Q: What does r²SCAN+rVV10 give for triclinic TeS (P1, no. 1)?
A: The average vibrational frequency of the tellurium atoms is 94 1/cm and the average vibrational frequency of the sulfur atoms is 215 1/cm.

Q: What does r²SCAN give for BaGa4O7 (P63/m)?
A: The average vibrational frequency of the barium atoms is 101 1/cm, the average vibrational frequency of the gallium atoms is 249 1/cm and the average vibrational frequency of the oxygen atoms is 458 1/cm.

Q: What does r²SCAN give for rock-salt zirconium monocarbide?
A: The average vibrational frequency of the zirconium atoms is 217 1/cm and the average vibrational frequency of the carbon atoms is 527 1/cm.

Q: What does r²SCAN give for RhSi (P21/c)?
A: The average vibrational frequency of the rhodium atoms is 183 1/cm and the average vibrational frequency of the silicon atoms is 313 1/cm.